Compound & Case & Functional & Remark & Energy barrier relative to the adsorbed reactants [eV] & ΔE‡ relative to separated reactants [eV] & Back-reaction barrier from the surface-bound products [eV] \\
\hline
α-cristobalite SiO2(101) with a single-silanol density of 4.9 nm⁻² & reaction O-H* + SiCl4 + NH3 → O-SiCl3* + NH3·HCl (first ligand exchange), slab area 1.63 nm² per cell & rev-vdW-DF2//r2SCAN+rVV10 & r2SCAN+rVV10 missed its lab check on barriers & 0.39 & -0.76 & 1.25 \\